First-principles data

Formula, Case, Method, Remark, Transition level ε(0/−2) measured down from the CBM [eV], Transition level ε(0/−1) measured down from the CBM [eV], Transition level ε(−1/−2) measured down from the CBM [eV]
an interstitial O2 molecule in amorphous InGaZnO4 of low density (5.53 g/cm³), "at a site beside a void where it rests at charge 0 as a triplet O2 molecule, with O bonded to no metal, and O bonded to no metal", DD-PBE0, "a learned potential made the glass; not checked against measurements, and a related check on crystals missed; one site in one model", 0.43, 0.61, 0.25